First-principles data

Calculations on P_Al in α-aluminum oxide (R-3c, #167) (q = -4) with DFT (r2SCAN) (remark: such values missed their lab check, which had only other elements) yield an initial-state Al 2p core-level binding energy shift relative to the pristine crystal for an atom 2.2 Å from the defect center of -2.06 eV, an initial-state Al 2p core-level binding energy shift relative to the pristine crystal for an atom 2.3 Å from the defect center of -1.49 eV, an initial-state Al 2p core-level binding energy shift relative to the pristine crystal for an atom 2.5 Å from the defect center of -1.34 eV, an initial-state Al 2p core-level binding energy shift relative to the pristine crystal for an atom 2.9 Å from the defect center of -1.75 eV, an initial-state Al 2p core-level binding energy shift relative to the pristine crystal for an atom 3.0 Å from the defect center of -1.52 eV and an initial-state Al 2p core-level binding energy shift relative to the pristine crystal for an atom 3.1 Å from the defect center of -1.48 eV.
Calculations on the Si_Al–C_N pair in wurtzite aluminum nitride (P63mc, #186) (q = 0) with DFT (r2SCAN) (remark: such values missed their lab check, which had only other elements) yield an average initial-state Al 2p core-level shift (CLS, binding-energy scale) from pristine bulk for 2 atoms in the shell 2.4 Å from the defect center, lower in value of the shell's 2 environments of -0.49 eV, an initial-state chemical shift of the aluminum 2p binding energy, referenced to the perfect lattice, for the atom with the higher value of 2 distinct kinds lying 2.4 Å from the centre of the defect of -0.43 eV, an initial-state Al 2p core-level binding energy shift relative to the pristine crystal for an atom 2.9 Å from the defect center of 0.20 eV, an average change in aluminum 2p binding energy from its perfect-crystal value for 4 atoms 3.2 Å from the defect center (initial-state approximation) of 0.18 eV and an average change in aluminum 2p binding energy from its perfect-crystal value for 2 atoms 3.6 Å from the defect center (initial-state approximation) of 0.15 eV.